First-principles data

Task: estimate the DFT (PBEsol) result for V substituting for Ti in TiNb2N3 (space group P21/m) (1 in 4).
Answer: substitution energy 1.33 eV

Q: What does DFT (PBEsol) give for a neutral vacancy on the Si sublattice in willemite-II N4Si3 (space group I-43d) (28-atom cell, N-rich)?
A: The formation energy is 8.08 eV.

Task: estimate the DFT (PBEsol) result for Al substituting for Si (site 1 of 3) in CGe4Si3 (space group R3m) (1 in 12).
Answer: density of states within about 0.4 eV of the Fermi level 0.119 states/eV per atom

Task: estimate the optB86b-vdW result for SeTe7W4 (space group Pm).
Answer: density of states within about 0.4 eV of the Fermi level 0.289 states/eV per atom

Task: estimate the r2SCAN meta-GGA result for Cs2HfF6 (space group P-3).
Answer: calculated widest gap near the Fermi level 8.361 eV and calculated gap between filled and empty levels 8.361 eV

Task: estimate the r2SCAN+D3(BJ) result for the (010) surface of In2AlP3 (space group Imm2) (18.2 Å film).
Answer: ionization potential 5.53 eV

Q: What does DFT (PBE) give for a delta′-NNb(10-10) slab (10.3 Å film)?
A: The mean distance to the nearest neighbour is 2.171 Å, the distance between the film's outermost nuclei is 9.084 Å and the shortest distance between two atoms is 2.135 Å.

Task: estimate the HSE06@PBE result for a neutral vacancy on the O sublattice in magnesium oxide MgO (32-atom cell).
Answer: calculated widest gap near the Fermi level 4.109 eV and calculated gap between filled and empty levels 4.109 eV
Measurements on undoped MgO (rock-salt, Fm-3m) find a band gap of 8.0 eV (approximate value).

Q: What does RPBE give for the tungsten molybdenum nitride W2MoN3 (space group P3m1) (remark: doubtful: it includes the strain energy of another functional's geometry)?
A: The formation energy is -0.16 eV/atom.

Q: What does DFT (PBE) give for chalcopyrite MgN2Si?
A: The calculated widest gap near the Fermi level is 3.522 eV and the calculated gap between filled and empty levels is 3.522 eV.
Experimentally, MgN2Si (Pna21) has a band gap of 5.6 eV (X-ray emission and absorption).

Task: estimate the MACE-MPA-0 (machine-learned potential) result for the vanadium niobium oxide VNbO4 (space group I-4m2).
Answer: volume 12.9 Å³/atom

Task: estimate the DFT-LDA result for the (111) surface of Co (space group Fm-3m) (6.1 Å film).
Answer: density of states within about 0.2 eV of the Fermi level 1.381 states/eV per atom, spin polarisation near the Fermi level -77.14 % and largest spin moment on one atom 1.704 μB